| Formula | Space group | Case | Functional | Remark | Net spin on the atom (in its Voronoi cell) [electrons] |
|---|---|---|---|---|---|
| o-HfO2 | Pca21 | pair made of a substitutional fluorine impurity at the oxygen site and a substitutional silicon impurity at the hafnium site (F_O–Si_Hf), charge 0, spin 1/2, on the O site with 3 Hf at a mean 2.10 Å, about C1 symmetry, nucleus: Si with 3 O at 1.69 to 1.72 Å, part of the defect and with the most spin | r²SCAN on HSE06 geometries | this charge is never the stable one; the electron may be partly the host's own | 0.599 |